| Compound | Symmetry | System | Functional | Remark | Result |
|---|---|---|---|---|---|
| LaYRuCu | - | (110) thin film, thickness ≈ 7 Å, Au substituted for the outermost Cu | rMS-RPBEl | - | average DOS within approximately ±0.2 eV of the Fermi level 0.638 states/eV per atom |
| Co4Ni3 | P63/m | (0001) surface, 5.9 Å film | hybrid DFT (HSE06) | - | net spin moment 1.51 Bohr magnetons per atom |
| rhombohedral Mn2CrGeS6 | No. 146 | neutral lithium in an interstitial position, 30-atom supercell, elemental reference states | r2SCAN+rVV10 | doubtful: it includes the strain energy of another functional's geometry | formation energy E_f -2.00 eV |
| MnSeF | P3m1 | sheet, 1 layer | r2SCAN+rVV10 | - | heat of formation -1.53 eV/atom |